Calculated properties

## zinc-blende-type ZnO alloyed with Mg at a cation fraction of 75%, cell and ions relaxed to zero stress, single Mg₃₆Zn₁₂O₄₈ SQS cell
HSE06 on r2SCAN+rVV10 geometries results
remark: not checked against measurements
energy relative to the wurtzite phase: 55.5 meV per formula unit

## Ga₀.₇₅Sc₀.₂₅N, layered hexagonal, buckling suppressed by constraint, Y dopant on 2.08% of cation sites, cell and ions relaxed to zero stress, single Ga₃₅Sc₁₂YN₄₈ SQS cell
DFT-LDA results
remark: not checked against measurements
energy relative to the wurtzite phase: 240.6 meV per formula unit

## Mg-doped ZnO in the planar-constrained layered hexagonal phase (50% cation substitution, dopants sequentially filling neighboring (0001) planes), Zn₂₄Mg₂₄O₄₈ cell at its equilibrium lattice parameters
DFT (r2SCAN) results
remark: not checked against measurements
energy relative to the wurtzite phase: 13.1 meV per formula unit

## B3 (zinc blende) GaN containing 12.5 at.% substitutional Be (cation-site basis) and 4.17% compensating V_N (N-site basis), cell and ions relaxed to zero stress, single Ga₄₂Be₆N₄₆ SQS cell
r2SCAN+rVV10 results
remark: not checked against measurements
energy relative to the wurtzite phase: 36.5 meV per formula unit

## rock-salt Ga₀.₇₅Sc₀.₂₅N doped with 50 at.% Al (cation basis), cell and ions relaxed to zero stress, single Al₂₄Sc₁₂Ga₁₂N₄₈ SQS cell
DFT-LDA results
remark: the same calculation in r2SCAN+rVV10 missed its lab check
energy relative to the wurtzite phase: 198.3 meV per formula unit

## zinc-blende-type AlN alloyed with Y at a cation fraction of 4.17%, cell and ions relaxed to zero stress, single Al₄₆Y₂N₄₈ SQS cell
r2SCAN+rVV10 results
remark: not checked against measurements
energy relative to the wurtzite phase: 55.9 meV per formula unit

## layered h-AlN (constrained flat) doped with 2.08 cat.% Be and with O on 2.08% of the anion sites, cell and ions relaxed to zero stress, single Al₄₇BeN₄₇O SQS cell
DFT (PBEsol) results
remark: not checked against measurements
energy relative to the wurtzite phase: 186.9 meV per formula unit

## layered hexagonal (held flat) AlN with Zn on 8.33% of the cation sites and V on 4.17% of the cation sites, stress-free, one quasi-random Al42Zn4V2N48 cell
r2SCAN+rVV10 results
remark: not checked against measurements
energy relative to the wurtzite phase: 212.7 meV per formula unit

## layered hexagonal (held flat) AlN with Ca on 16.7% of the cation sites and Ti on 16.7% of the cation sites, stress-free, one quasi-random Al32Ca8Ti8N48 cell
HSE06 on r2SCAN+rVV10 geometries results
remark: not checked against measurements
energy relative to the wurtzite phase: 172.6 meV per formula unit

## (Mg, Nb) co-doped layered hexagonal GaN with 33.3% Mg and 16.7% Nb on the cation sites, layers held flat, cell and ions relaxed to zero stress, single Ga₂₄Mg₁₆Nb₈N₄₈ SQS cell
HSE06 on r2SCAN+rVV10 geometries results
remark: not checked against measurements
energy relative to the wurtzite phase: 126.3 meV per formula unit

## rock-salt AlN doped with 8.33 at.% Nd (cation basis), cell and ions relaxed to zero stress, single Al₄₄Nd₄N₄₈ SQS cell
DFT-LDA results
remark: the same calculation in r2SCAN+rVV10 missed its lab check
energy relative to the wurtzite phase: 319.7 meV per formula unit

## layered h-GaN (constrained flat) doped with 8.33 cat.% Be and with O on 8.33% of the anion sites, cell and ions relaxed to zero stress, single Ga₄₄Be₄N₄₄O₄ SQS cell
DFT (r2SCAN) results
remark: not checked against measurements
energy relative to the wurtzite phase: 440.5 meV per formula unit

## Al₀.₇₅Sc₀.₂₅N constrained to the flat-layered hexagonal structure and containing 6.25% Be on a cation basis plus compensating V_N on 2.08% of the N sublattice, cell and ions relaxed to zero stress, single Al₃₃Sc₁₂Be₃N₄₇ SQS cell
r2SCAN+rVV10 results
remark: not checked against measurements
energy relative to the wurtzite phase: 119.4 meV per formula unit

## rock salt Al0.67Sc0.33N with Lu on 8.33% of the cation sites, stress-free, one quasi-random Al28Sc16Lu4N48 cell
DFT (r2SCAN) results
remark: the same calculation in r2SCAN+rVV10 missed its lab check
energy relative to the wurtzite phase: 143.6 meV per formula unit

## zinc blende AlN with Yb on 4.17% of the cation sites, stress-free, one quasi-random Al46Yb2N48 cell
r2SCAN+rVV10 results
remark: not checked against measurements
energy relative to the wurtzite phase: 55.0 meV per formula unit

## AlN, layered hexagonal, buckling suppressed by constraint, Er dopant on 25% of cation sites, cell and ions relaxed to zero stress, single Al₃₆Er₁₂N₄₈ SQS cell
DFT (PBEsol) results
remark: not checked against measurements
energy relative to the wurtzite phase: 182.8 meV per formula unit

## zinc-blende-type ZnO alloyed with Cd at a cation fraction of 50%, cell and ions relaxed to zero stress, single Zn₂₄Cd₂₄O₄₈ SQS cell
r2SCAN+rVV10 results
remark: not checked against measurements
energy relative to the wurtzite phase: 19.6 meV per formula unit

## cubic rocksalt (B1) AlN with magnesium and tantalum substituting 4.17% and 2.08% of the cations, respectively, cell and ions relaxed to zero stress, single Al₄₅Mg₂TaN₄₈ SQS cell
DFT (PBEsol) results
remark: the same calculation in r2SCAN+rVV10 missed its lab check
energy relative to the wurtzite phase: 177.2 meV per formula unit

## cubic rocksalt (B1) GaN with magnesium and titanium substituting 4.17% and 4.17% of the cations, respectively, cell and ions relaxed to zero stress, single Ga₄₄Mg₂Ti₂N₄₈ SQS cell
DFT (r2SCAN) results
remark: the same calculation in r2SCAN+rVV10 missed its lab check
energy relative to the wurtzite phase: 828.8 meV per formula unit

## cubic rocksalt (B1) GaN with lithium and niobium substituting 12.5% and 12.5% of the cations, respectively, cell and ions relaxed to zero stress, single Ga₃₆Li₆Nb₆N₄₈ SQS cell
DFT (PBEsol) results
remark: the same calculation in r2SCAN+rVV10 missed its lab check
energy relative to the wurtzite phase: 362.6 meV per formula unit

## zinc-blende-type AlN alloyed with Y at a cation fraction of 25%, cell and ions relaxed to zero stress, single Al₃₆Y₁₂N₄₈ SQS cell
r2SCAN+rVV10 results
remark: not checked against measurements
energy relative to the wurtzite phase: 117.6 meV per formula unit

## rock-salt GaN doped with 4.17 at.% Y (cation basis), cell and ions relaxed to zero stress, single Ga₄₆Y₂N₄₈ SQS cell
DFT-LDA results
remark: the same calculation in r2SCAN+rVV10 missed its lab check
energy relative to the wurtzite phase: 799.9 meV per formula unit

## AlN, layered hexagonal, buckling suppressed by constraint, In dopant on 33.3% of cation sites, cell and ions relaxed to zero stress, single Al₃₂In₁₆N₄₈ SQS cell
HSE06 on r2SCAN+rVV10 geometries results
remark: not checked against measurements
energy relative to the wurtzite phase: 350.6 meV per formula unit

## rock-salt GaN doped with 50 at.% In (cation basis), cell and ions relaxed to zero stress, single Ga₂₄In₂₄N₄₈ SQS cell
DFT (PBEsol) results
remark: the same calculation in r2SCAN+rVV10 missed its lab check
energy relative to the wurtzite phase: 613.7 meV per formula unit

## Al₀.₇₅Sc₀.₂₅N, layered hexagonal, buckling suppressed by constraint, B dopant on 4.17% of cation sites, cell and ions relaxed to zero stress, single Al₃₄Sc₁₂B₂N₄₈ SQS cell
HSE06 on r2SCAN+rVV10 geometries results
remark: not checked against measurements
energy relative to the wurtzite phase: 126.7 meV per formula unit

## AlN constrained to the flat-layered hexagonal structure and containing 12.5% Zn on a cation basis plus compensating V_N on 4.17% of the N sublattice, cell and ions relaxed to zero stress, single Al₄₂Zn₆N₄₆ SQS cell
r2SCAN+rVV10 results
remark: not checked against measurements
energy relative to the wurtzite phase: 196.4 meV per formula unit

## GaN, layered hexagonal, buckling suppressed by constraint, Sc dopant on 4.17% of cation sites, cell and ions relaxed to zero stress, single Ga₄₆Sc₂N₄₈ SQS cell
DFT (r2SCAN) results
remark: not checked against measurements
energy relative to the wurtzite phase: 457.2 meV per formula unit

## layered hexagonal (held flat) Al0.67Sc0.33N with Ga on 25% of the cation sites, stress-free, one quasi-random Al20Sc16Ga12N48 cell
r2SCAN+rVV10 results
remark: not checked against measurements
energy relative to the wurtzite phase: 136.2 meV per formula unit

## AlN, layered hexagonal, buckling suppressed by constraint, B dopant on 12.5% of cation sites, cell and ions relaxed to zero stress, single Al₄₂B₆N₄₈ SQS cell
HSE06 on r2SCAN+rVV10 geometries results
remark: not checked against measurements
energy relative to the wurtzite phase: 292.4 meV per formula unit

## zinc-blende-type Al₀.₆₇Sc₀.₃₃N alloyed with La at a cation fraction of 2.08%, cell and ions relaxed to zero stress, single Al₃₁Sc₁₆LaN₄₈ SQS cell
DFT (r2SCAN) results
remark: not checked against measurements
energy relative to the wurtzite phase: 112.1 meV per formula unit

## zinc blende AlN with Sc on 50% of the cation sites, stress-free, one quasi-random Al24Sc24N48 cell
r2SCAN+rVV10 results
remark: not checked against measurements
energy relative to the wurtzite phase: 54.4 meV per formula unit

## layered hexagonal (held flat) Al0.75Sc0.25N with Lu on 8.33% of the cation sites, stress-free, one quasi-random Al32Sc12Lu4N48 cell
DFT-LDA results
remark: not checked against measurements
energy relative to the wurtzite phase: 64.0 meV per formula unit